Calculated properties

| formula | symmetry | functional | bulk modulus B0 [GPa] |
|---|---|---|---|
| TaCo₄Al₅ | P4/mmm | HSE06 | 192 |
| PbGe2Te3 | P21/m | PET-OMat-S (machine-learned potential) | 19 |
| C₆H₆Br₂N₂O | P-1 | rVV10 | 17 |
| Mn2FeInN | P4/mmm | SevenNet-l3i5 (machine-learned potential) | 217 |